Computed values

monoclinic BaBi2 (space group P21/m, no. 11) / r2SCAN+SOC / E_f -0.8 eV atom⁻¹